Computed values

Au2SnSTe2 [P3m1] by HSE06 hybrid DFT => calculated energy band gap 0.00 eV
ordered Hf₀.₅Zr₁.₅Zn [P4mm, No. 99], using the HfZr₃Cu₂ cell parameters by HSE06 hybrid DFT => mean density of states in a window of roughly ±0.2 eV centred on EF 0.633 states/eV per atom
Zr4Mo4Al3Ga [Amm2], +1.2% biaxial strain in the (001) plane by r2SCAN meta-GGA (remark: without LO-TO splitting) => highest optical phonon frequency at Γ 355 cm^-1
LaPdZnGe₂ [I-4m2, No. 119], (110) in-plane biaxial strain of -2% by LDA+SOC => mean density of states in a window of roughly ±0.2 eV centred on EF 0.264 states/eV per atom
orthorhombic mercuric oxide by rev-vdW-DF2 (remark: doubtful: two programs disagree under rev-vdW-DF2) => calculated minimum direct energy gap 1.398 eV
ordered PdSi₀.₇₅Ge₀.₂₅ [Pm, No. 6] by r2SCAN+SOC => mean atomic volume 15.1 Å^3/atom
Lu₂Ir₃Ga [R-3m, No. 166] by r2SCAN meta-GGA => D_calc 15.99 g/cm^3, mean nearest-neighbour distance 2.664 Å, unit-cell edge length a 5.492 Å, c 11.88 Å, mean distance d_avg of the 16 nearest atoms from the Lu site 3.132 Å
TaWSe₂Te₂ [P3m1, No. 156], (0001) in-plane biaxial strain of -1% by HSE06 hybrid DFT => calculated energy band gap 0.00 eV
TiCuAl2 [P4/mmm] by rSCAN => mean density of states in a window of roughly ±0.2 eV centred on EF 0.438 states/eV per atom, avg. Fermi velocity vF 4.851 10⁵ m/s
KAlSeTe [I212121], +1.2% uniaxial strain along [010] by mBEEF => E(ε) − E(0) 0.574 meV/atom, tension-positive uniaxial stress 0.476 GPa
W₂NiAl₃ [R-3m, No. 166], under uniaxial strain of -4.5% in the [0001] direction, other dimensions fixed by r2SCAN meta-GGA => mean density of states in a window of roughly ±0.2 eV centred on EF 0.365 states/eV per atom, E(ε) − E(0) 46.06 meV/atom, tension-positive uniaxial stress -25.37 GPa
ZrNbAl₆ [C2/m, No. 12] by AM05 => mean density of states in a window of roughly ±0.2 eV centred on EF 0.287 states/eV per atom